Simulation summary

When an O atom (bonded to 1 In, 1 Ga and 1 Zn; 3.26 Å from the defect) at an O vacancy (charge 0; the missing O was bonded to 1 In, 1 Ga and 2 Zn; nearest metals Ga at 1.5 Å, In at 1.9 Å, Zn at 2.4 Å, Zn at 2.5 Å and Zn at 3.6 Å) in amorphous InGaZnO4 of low density (5.24 g/cm³) is calculated with LAK on r²SCAN geometries (remark: such values missed their lab check; a learned potential made the glass), the nuclear quadrupole coupling constant C_Q of ¹⁷O is 4.14 MHz.